## PdNiF6 (space group R-3)
DFT (r2SCAN) results
calculated band gap: 1.43 eV

## PbGe<sub>2</sub>Si<sub>5</sub> (space group Cm)
DFT (r2SCAN) results
remark: doubtful: the gap is so narrow that the bands may be crossed or inverted
calculated band gap: 0.13 eV

## MgPb<sub>4</sub>Se<sub>4</sub>S (space group Immm)
hybrid DFT (HSE06) results
calculated band gap: 0.82 eV

## Cd<sub>2</sub>Mg<sub>5</sub>Te<sub>7</sub> (space group R3m)
hybrid DFT (HSE06) results
calculated band gap: 2.52 eV